Computed values

DFT-PBEsol gives the (110) surface of TiNbSi4 in F222 (6.2 Å film) a surface formation energy of 2.68 J/m2. PET-MAD-S 1.6 (machine-learned potential) predicts that an ordered KBeAs<sub>0.5</sub>P<sub>0.5</sub>(11-20) slab in P-6m2, #187 (7.6 Å slab) has a surface formation energy of 0.60 J/m2. DFT (LDA) gives the (010) surface of Cd3SeTe2 in Imm2 (20.2 Å film) (remark: doubtful: it includes the strain energy of another functional's geometry) a surface formation energy of 0.34 J/m2. MACE-MPA-0+D3(BJ) (machine-learned potential) predicts that a B20 cobalt monosilicide(001) slab in P2<sub>1</sub>3, #198 (13.2 Å slab) has a surface formation energy of 2.85 J/m2. DFT (r2SCAN) predicts that an anti-CdCl2-type dicesium oxide(11-20) slab (10.3 Å slab) has a surface formation energy of 0.24 J/m2. MACE-MPA-0+D3(BJ) (machine-learned potential) predicts that an ordered K<sub>0.6</sub>Na<sub>0.4</sub>Cl(010) slab in Immm, #71 (6.1 Å slab) has a surface formation energy of 0.25 J/m2. DFT-PBE gives a rock salt sodium bromide(110) slab in Fm-3m, #225 (4.3 Å slab) a surface formation energy of 0.21 J/m2. In experiments on NaBr (Fm-3m), the surface energy is 0.178 J/m² ((001) face, extrapolated to 0 K, cleavage or contact angle). MACE-MPA-0 (machine-learned potential) predicts that a LaPdGa<sub>3</sub>(100) slab in I-4m2, #119 (4.2 Å slab) has a surface formation energy of 0.94 J/m2. PET-OMat-S (machine-learned potential) gives a TaW<sub>2</sub>(010) slab in Fmmm, #69 (6.9 Å slab) a surface formation energy of 2.97 J/m2. DFT-PBEsol predicts that a LuOs<sub>2</sub>Si<sub>2</sub>(100) slab in I4/mmm, #139 (8.2 Å slab) has a surface formation energy of 2.68 J/m2. WC gives a wurtzite boron nitride(10-10) slab (13.2 Å slab) (remark: doubtful: it includes the strain energy of another functional's geometry) a surface formation energy of 2.24 J/m2. DFT-PBE predicts that a B31 rhodium monogermanide(001) slab (9.7 Å slab) has a surface formation energy of 1.47 J/m2. PET-OMAD-S (machine-learned potential) predicts that the (010) surface of Pt2GeSi in Pmc21 (12.2 Å film) has a surface formation energy of 1.87 J/m2. DFT-PBEsol predicts that the (10-10) surface of Hf2TiN3 in P-3m1 (10.8 Å film) has a surface formation energy of 2.95 J/m2. DFT (LDA) predicts that a (001) slab of lanthanum yttriate (LaYO<sub>3</sub>) in C2/m, #12 (17.2 Å slab) has a surface formation energy of 0.93 J/m2. DFT (r2SCAN) gives the (010) surface of CoNiGeSi in Pmc21 (5.9 Å film) (remark: doubtful: it includes the strain energy of another functional's geometry) a surface formation energy of 2.14 J/m2. MACE-MPA-0 (machine-learned potential) predicts that the (11-20) surface of KCaCO3F in P-6m2 (7.7 Å film) has a surface formation energy of 0.49 J/m2. SCAN gives the (001) surface of Cs3HF2 in Immm (19.2 Å film) (remark: doubtful: it includes the strain energy of another functional's geometry) a surface formation energy of 0.32 J/m2. PET-OMAD-S (machine-learned potential) predicts that the (010) surface of PdAuSn8 in C222 (5.9 Å film) has a surface formation energy of 0.36 J/m2. DFT-PBEsol gives a MgIn<sub>2</sub>(010) slab in C2/m, #12 (4.3 Å slab) a surface formation energy of 0.70 J/m2. rigid-ion Morse (force field) predicts that a MgNi<sub>2</sub>O<sub>3</sub>(10-10) slab in P-3m1, #164 (5.1 Å slab) has a surface formation energy of 2.82 J/m2. SevenNet-0 (machine-learned potential) predicts that a MgScGaO<sub>4</sub>(11-20) slab in R3m, #160 (8.3 Å slab) has a surface formation energy of 1.13 J/m2. DFT-PBE gives the (010) surface of TiNbGe4 in Amm2 (5.6 Å film) a surface formation energy of 1.44 J/m2. PET-OMAD-S (machine-learned potential) predicts that a cubic BaPtAs(001) slab (10.1 Å slab) has a surface formation energy of 0.74 J/m2. DFT-PBEsol predicts that a La<sub>2</sub>Sb(100) slab in I4/mmm, #139 (4.6 Å slab) has a surface formation energy of 0.92 J/m2. DFT-PBEsol predicts that a Cu<sub>3</sub>Zn(110) slab in Pmmm, #47 (8.4 Å slab) has a surface formation energy of 1.39 J/m2. PET-OMat-S (machine-learned potential) gives a β-trigermanium tetranitride(0001) slab (4.6 Å slab) a surface formation energy of 2.00 J/m2. DFT-PBE predicts that an Al<sub>6</sub>As<sub>4</sub>SbP(010) slab in Cm, #8 (12.3 Å slab) has a surface formation energy of 0.71 J/m2. DFT-PBE gives the (010) surface of SrSnO2 in P21/m (8.9 Å film) (remark: doubtful: it includes the strain energy of another functional's geometry) a surface formation energy of 0.41 J/m2. PET-OMat-S (machine-learned potential) predicts that the (110) surface of MnCoAl2 in P4/mmm (5.9 Å film) has a surface formation energy of 1.90 J/m2. RPBE predicts that the (001) surface of monoclinic HfO2 in P21/c (10.5 Å film) (remark: doubtful: it includes the strain energy of another functional's geometry) has a surface formation energy of 1.14 J/m2. DFT-PBE predicts that a Ta<sub>2</sub>W(100) slab in Fmmm, #69 (6.4 Å slab) (remark: doubtful: it includes the strain energy of another functional's geometry) has a surface formation energy of 3.28 J/m2.